When monoclinic Al4 La5 (C2/m, no. 12) is calculated with r2SCAN meta-GGA, the resistivity–mean free path product along the worst axis is 34.6 ×10⁻¹⁶ Ω m². We ran r2SCAN meta-GGA on AlB2-type LuB<sub>2</sub> and found that its resistivity–mean free path product along the worst axis is 12.4 ×10⁻¹⁶ Ω m².